DFT results

1. amorphous SiO2 with 4.1 Si-CH3 per nm², one impact of a neutral 50 eV Ar atom, incident along the normal, on a line that passes 0.98 Å from H 1.2 Å above the top and 1.54 Å from H 1.4 Å above the top, slab at 0 K: r²SCAN molecular dynamics (remark: not checked against measurements; the slab is thin for this impact; one trajectory, not a mean; a learned potential made the glass) exit angle of the transmitted Ar (from the normal) 19 degrees, scattering angle of the transmitted Ar (from its incident direction) 19 degrees